With CCSD(T)//ωB97X-D3(BJ), we obtain for the dissociation of gaseous MnI(CO) into MnI and CO (remark: not checked against measurements; spin-contaminated) a ΔE_diss(0 K) of 0.41 eV. Calculations on EtSH adsorbed on amorphous Al2O3 with 7.2 OH per nm² (0.90 intact molecules per nm²) with RPA+rSE@PBEsol//r²SCAN+rVV10 (remark: not checked against measurements; one small patch, and a learned potential made the glass; the surface is metastable, as it has a lower form) yield an E_ad (negative values indicate attraction to the surface) of -0.81 eV.